Compound; Symmetry; System; Functional; Remark; Result
Ta; Im-3m; freestanding NW (wire axis ∥ [111], D = 1.24 nm), 19 atoms per repeat; r2SCAN; "this method missed its lab check on elements' work functions; magnetic here, unlike the bulk, perhaps spuriously"; workfunction ϕ 4.27 eV
pseudomorphic Al/Ta(110); -; 3 monolayers; r²SCAN+rVV10; -; "electronic work function (EWF) 4.22 eV; nearest-neighbour distance between first-layer atoms and substrate Ta atoms 2.75 Å; Bader charge per atom in the first layer -0.03 e; abs(ms) per atom in the topmost layer, Hirshfeld partitioning 0.00 Bohr magnetons"
an adlayer of SiH3 on Si-terminated TiSi(210) (axes b < c < a); -; 0.97 nm² cell; rev-vdW-DF2; -; "WF at 8.2 per nm² 4.55 eV; average Bader charge per adsorbate at a coverage of 8.2 nm⁻² -0.22 e"
single Au atom on free-standing graphene with a one-ring six-atom hole; -; where it lands, in a periodic sheet of 66 atoms; r²SCAN+rVV10; -; work function on the adatom side of the sheet 4.55 eV
adlayer of atomic O on Si-terminated IrSi(011) (axes b < a < c); -; 1.57 nm² cell; rev-vdW-DF2; -; "WF at 0.6 per nm² 5.19 eV; average Bader charge per adsorbate at a coverage of 0.6 nm⁻² -1.27 e"
adlayer of C2H4 on the Si-terminated (011) surface of MnP-type RhSi (lattice parameters b < a < c); -; 1.58 nm² cell; rev-vdW-DF2; -; "WF at 0.6 per nm² 4.72 eV; average Bader charge per adsorbate at a coverage of 0.6 nm⁻² -1.17 e; WF at 4.4 per nm² 4.19 eV; average Bader charge per adsorbate at a coverage of 4.4 nm⁻² -0.77 e; WF at 5.1 per nm² 4.14 eV; average Bader charge per adsorbate at a coverage of 5.1 nm⁻² -0.77 e"
clean Pt(111) surface after uptake of 15.0 Br atoms/nm²; -; 0.80 nm² cell; RPBE//r²SCAN+rVV10; "a rebuilt layer, which a real surface needn't reach; r2SCAN+rVV10 missed its lab check on level shifts; r2SCAN+rVV10's magnetism here may be an artefact"; "electronic work function 6.04 eV; Φ(modified) − Φ(unmodified) 0.54 eV"
Cl* adlayer on Si-terminated ZrSi2(021) (cell axes c < a < b); -; 0.92 nm² cell; rev-vdW-DF2; -; "WF at 5.5 per nm² 4.90 eV; average Bader charge per adsorbate at a coverage of 5.5 nm⁻² -0.70 e; WF at 6.6 per nm² 5.03 eV; average Bader charge per adsorbate at a coverage of 6.6 nm⁻² -0.69 e"
Os; P63/mmc; freestanding NW (wire axis ∥ [2-1-10], D = 0.96 nm), 14 atoms per repeat; RPBE on rescaled r²SCAN geometries; this method missed its lab check on elements' work functions; workfunction ϕ 4.81 eV
Me-amd-covered Al/Ni-terminated NiAl(110); -; 1.64 nm² cell, Me-amd: N,N'-dimethylacetamidinate; rev-vdW-DF2; -; "WF at 2.4 per nm² 2.75 eV; average Bader charge per adsorbate at a coverage of 2.4 nm⁻² -0.94 e; WF at 3.0 per nm² 2.57 eV; average Bader charge per adsorbate at a coverage of 3.0 nm⁻² -0.88 e; WF at 3.7 per nm² 2.36 eV; average Bader charge per adsorbate at a coverage of 3.7 nm⁻² -0.89 e"
atomic H adlayer on Si-terminated tetragonal MoSi2(112); -; 1.24 nm² cell; rev-vdW-DF2; -; "WF at 0.8 per nm² 4.61 eV; average Bader charge per adsorbate at a coverage of 0.8 nm⁻² -0.62 e; WF at 2.4 per nm² 4.74 eV; average Bader charge per adsorbate at a coverage of 2.4 nm⁻² -0.62 e; WF at 4.8 per nm² 4.86 eV; average Bader charge per adsorbate at a coverage of 4.8 nm⁻² -0.58 e"
adlayer of CO on Al-terminated γ-TiAl(110); -; 1.37 nm² cell; rev-vdW-DF2; -; "WF at 5.8 per nm² 5.31 eV; average Bader charge per adsorbate at a coverage of 5.8 nm⁻² -1.45 e; WF at 7.3 per nm² 5.73 eV; average Bader charge per adsorbate at a coverage of 7.3 nm⁻² -1.24 e; WF at 8.8 per nm² 5.72 eV; average Bader charge per adsorbate at a coverage of 8.8 nm⁻² -1.09 e"
initially clean cubic TaN(100) with 2.6 nm⁻² of N replaced, each by 3 F; -; 0.77 nm² cell; r²SCAN+rVV10; "r2SCAN+rVV10's magnetism here may be an artefact; the starting surface has a lower form"; "electronic work function 5.40 eV; Φ(modified) − Φ(unmodified) 2.27 eV"
clean Ru(0001) surface after uptake of 5.3 N atoms/nm²; -; 0.76 nm² cell; rev-vdW-DF2//r²SCAN+rVV10; r2SCAN+rVV10 missed its lab check on level shifts; "electronic work function 5.64 eV; Φ(modified) − Φ(unmodified) 0.41 eV"
Ir; Fm-3m; freestanding NW (wire axis ∥ [111], D = 0.44 nm), 7 atoms per repeat; PBEsol on rescaled r²SCAN geometries; "this method missed its lab check on elements' work functions; counted from a Fermi level inside its gap"; workfunction ϕ 4.95 eV
PtAl; P213; free-standing 0.59 nm diameter [111] nanowire, 16 atoms per repeat, as Al8Pt8; r2SCAN; "this method missed its lab check on elements' work functions; partly reconstructed from the ideal cut"; workfunction ϕ 4.43 eV